First-principles data

- Cl2 adsorbed on hydroxylated rutile SnO2(110), with 4.7 terminal OH and 4.7 bridging OH per nm², coverage 0.78 per nm², intact: r²SCAN+rVV10 (remark: not checked against measurements; depends on the slab's thickness) binding energy to the surface (negative if bound) -0.42 eV
- gas-phase dissociative electron attachment e⁻ + SiEtF3 → SiEtF2⁻ + F: CCSD(T)//ωB97X-D3(BJ) (remark: not checked against measurements) E_th (thermochemical, 0 K) 5.46 eV
- amorphous Hf2Si2O5N2, reaction Si-N + H2O → Si-OH + H-N of one molecule with one Si-N bond, mean over 3 typical bonds: rev-vdW-DF2 on r²SCAN+rVV10 geometries (remark: the same calculation in r2SCAN+rVV10 missed its lab check on reaction energies; a learned potential made the glass; the search is unsure in glasses with a metal; many such bonds gave no path; at some sites the attacked bond doesn't fully break) net reaction energy E_rxn (reference: molecule in vacuum and empty glass matrix, negative values favorable) 0.44 eV
- HfSiO4 in I41/amd, vacancy of O next to interstitial H, charge 0, spin 1/2, about Cs symmetry, nucleus: Hf with 7 O at 2.10 to 2.31 Å and 1 H at 2.33 Å, 3.66 Å from the atom with the most spin: HSE06 (remark: this charge is never the stable one) net unpaired spin inside the atomic Voronoi polyhedron 0.189 electrons, integrated s spin density inside the atomic PAW sphere 0.004 electrons, l = 1 component of the spin population in the atom's PAW sphere 0.006 electrons, d-projected spin magnetization within the atom's PAW sphere 0.172 electrons
- SiH4 on the fully Si–H terminated Si(111) surface, not dissociated, surface concentration 0.87E14 cm-2: RPA+rSE@PBEsol//r²SCAN+rVV10 (remark: not checked against measurements) binding energy to the surface (negative if bound) -0.13 eV
- clean Co(0001) surface, reaction [C2H5O]* + Hf(NMe2)4 → NMe2* + [C2H5O]Hf(NMe2)3 (Hf(NMe2)4 = tetrakis(dimethylamido)hafnium) at a full inhibitor layer of ethanol (bound by EtOH → C2H5O* + ½ H2; 5.4 per nm²), 1.47 nm² surface unit cell: optB88-vdW//r²SCAN+rVV10 (remark: not checked against measurements; an unconfirmed saddle) TS energy relative to separated reactants 1.35 eV, barrier height measured from the adsorbed state 2.20 eV
- Nb5Ge3B in No. 193, structure optimized with r2SCAN: HSE06 ballistic-limit conductance per cross-sectional area, current crossing the (0001) plane 0.521 ×10¹⁵ S/m², ballistic-limit conductance per cross-sectional area, current crossing the (10-10) plane 0.422 ×10¹⁵ S/m², ballistic-limit conductance per cross-sectional area, current crossing the (11-20) plane 0.428 ×10¹⁵ S/m², ballistic-limit conductance per cross-sectional area, current crossing the (10-11) plane 0.474 ×10¹⁵ S/m²
- ionizing electron–CuCl(PH3) collision producing CuCl + PH3⁺ + 2e in the gas phase: B2GP-PLYP-D3(BJ)//ωB97X-D3(BJ) (remark: not checked against measurements) E_th (thermochemical, 0 K) 11.56 eV